r2SCAN+rVV10//rev-vdW-DF2 run on Ti(N(CH3)2)3Cp adsorbed on Si-terminated C54-TiSi2(111) precovered with 17.6 Ti per nm², periodic surface cell of 1.82 square nanometres (remark: the same calculation in rev-vdW-DF2 missed its lab check on clean surfaces; it binds differently on the clean surface) finished: change in adsorption energy from the clean surface (positive if weaker) = -2.42 eV
hybrid DFT (HSE06) run on zinc-blende CdTe (space group F-43m), As on Te's site, net spin 1 μB at charge 0 and 0 μB at charge -1 (remark: one charge is never the lowest (negative U); such barriers missed their lab check, and real ones can be far lower) finished: classical capture barrier from the configuration-coordinate curves (electron capture at charge 0) = 0.65 eV
r2SCAN+rVV10 run on vitreous Ta₂O₅, reaction Ta-O + HCl → Ta-Cl + H-O of one molecule with one Ta-O bond, attack on Ta bonded to 6 O, cleaving one typical 1.9 Å bond to O that bridges 2 Ta at 141° (remark: this method missed its lab check on reaction energies; a learned potential made the glass; other bonds change too; the search is unsure in glasses with a metal; the molecule splits at another bond first; the attacked bond doesn't fully break) finished: free energy of reaction (each gas at 1 bar, 25 °C) = 1.62 eV, free energy of reaction (each gas at 1 bar, 400 °C) = 2.24 eV, free energy of reaction (each gas at 1 bar, 900 °C) = 3.05 eV
LC-ωPBE-D3(BJ)/SMD//B3LYP-D4 run on aqueous Si(GeH₃)₃-GeH₃ + HF + H₃O⁺ reaction (Si–Ge cleavage, SiGe cluster model), 3 extra explicit H2O, [preassociated etchant] = 1 M, direct route, no adduct (remark: this method missed its lab check; ωB97M-V's barriers for Ge and SiGe are far above those from measured etch rates) finished: Gibbs energy barrier at 25 °C (largest rise from the reactants or any minimum reached first) = 163.5 kJ/mol, log10 of the Eyring rate per bond in s⁻¹ (25 °C, 1 mol/L of preassociated etchant) = -15.9
DFT (r2SCAN) run on cubic BN (F-43m) with C/(C+N) = 3.12% (2.7×10²¹ cm⁻³), periodic dopant array, charge state q = 0, cell fixed to the undoped r2SCAN lattice, local symmetry -43m (remark: not checked against measurements; another form is close in energy, and other methods may prefer it) finished: mean nearest-neighbor distance of C = 1.569 Å, displacement of C from the lattice site = 0.00 Å, mean nearest-neighbor distance of the replaced atom in the undoped host = 1.563 Å, mean linear lattice strain if the cell were freed = 0.168 %, linear lattice strain per dopant density = 0.63 Å³, theoretical change in the band gap from the dopants' lattice strain alone = -0.007 eV
r2SCAN on r2SCAN+rVV10 geometries run on low-cristobalite SiO₂ (101) facet carrying trimethylsilyloxy groups at 2.4/nm² and OH at 2.4/nm², C atom (in a molecule with no bond to the surface; bonded to H, O and C) of intact adsorbed benzaldehyde, θ = 0.61 nm⁻² (remark: one of several forms of this termination; at best metastable, as a reacted form is lower; less sure, as electrons probably drifted into a level that the hole pulls down) finished: Bader charge of C (with the core hole, counting its charge) = -0.16 e, adsorbate's gain of Bader electrons with the core hole (which overstates the charge transfer) = 0.11
PBEsol on HSE06 geometries run on alpha-Al₂O₃, calcium-germanium pair (Ca_Al–Ge_Al), -1 charge state, S = 1/2, symmetry close to C3 (remark: this charge is never the stable one) finished: net spin on all the Al atoms = 0.03 electrons, net spin on all the Ca atoms = 0.00 electrons, net spin on all the Ge atoms = 0.37 electrons, net spin on all the O atoms = 0.60 electrons
RPBE on r2SCAN+rVV10 geometries run on (001)-oriented tetragonal P4mm BaTiO₃ sandwiched between SrO-terminated SrRuO₃(001) (bottom) and Au(001) (top), with the electrodes shorted, 17 cation layers ending in TiO₂, cubic perovskite SrRuO₃ and fcc Au coherently strained to the film, ideal abrupt interfaces, single-domain, P ↓ spontaneously reversed from P ↑ (remark: the same calculation in HSE06 missed its lab check; sensitive to the k-mesh; a band edge is near the Fermi level in r2SCAN+rVV10, so carriers may spill into the film) finished: electron barrier (interface that the polarization points away from) = 0.11 eV, electron barrier (interface that the polarization points toward) = 0.04 eV, hole barrier (interface that the polarization points away from) = 1.80 eV, hole barrier (interface that the polarization points toward) = 1.87 eV
r2SCAN molecular dynamics run on structurally rearranged amorphous Si₃N₄ surface bearing NH₂ and NH groups, one impact of a neutral 50 eV Ar atom, tilted 55° from normal incidence, impact parameter 1.34 Å relative to H 2.4 Å under the top and 1.36 Å relative to N 3.0 Å under the top, 0 K, depth referenced to the highest host atom (negative above) (remark: one trajectory, not a mean; a learned potential made the glass) finished: distance from the projectile to its nearest atom (at 0.8 fs) = 3.12 Å, distance from the projectile to its nearest atom (at 5 fs) = 2.87 Å, distance from the projectile to its nearest atom (at 9.2 fs) = 2.57 Å, distance from the projectile to its nearest atom (at 13.4 fs) = 2.07 Å, distance from the projectile to its nearest atom (at 17.6 fs) = 1.74 Å, distance from the projectile to its nearest atom (at 22 fs) = 1.84 Å
LAK on r2SCAN+rVV10 geometries run on γ-InSe (R3m) with Zn on 3.12% of the In sites (5.3×10²⁰ cm⁻³), bulk layered crystal, periodic array of neutral dopants, site beside 3 Se and 1 In (in its layer's lower half, along z), at the undoped r2SCAN+rVV10 lattice, site symmetry 3m, no spin-orbit coupling (remark: not checked against measurements; another form is close in energy, and other methods may prefer it) finished: band velocity relative to the undoped band's (corrected for the array's band folding, at the Fermi surface) = 0.97, spectral weight kept by the unfolded band (at the Fermi surface) = 79 %, share of the band on Zn (at the Fermi surface) = 3.9 %, share of the band on the replaced atom before doping (at the Fermi surface) = 0.9 %
DD-r2SCAN run on wurtzite ZnO (space group P63mc), Fe on Zn's site, net spin 5 μB at charge +1 and 4 μB at charge 0 (remark: such values missed their lab check) finished: vertical photoionization energy (electron release from charge 0) = 1.32 eV, vertical emission energy if radiative (hole capture at charge 0) = 2.03 eV
DD-r2SCAN run on InGaZnO4 (space group P2/m), Sn on In's site next to Zn on Ga's site, with its cations ordered, on the In site with 6 O neighbours at a mean 2.19 Å, net spin 1 μB at charge +1 and 0 μB at charge 0 finished: mass-weighted displacement ΔQ between the charge states (+1/0) = 2.96 amu^½ Å, largest displacement of an atom between the charge states (+1/0) = 0.17 Å